DFT results

crystal; space group; theory; remark; result
HfMoC; Fmmm; DFT-PBEsol; without LO-TO splitting; top optical phonon 544 cm-1
NaHSe; R3m; DFT-PBEsol; -; volume 18.7 Å³/atom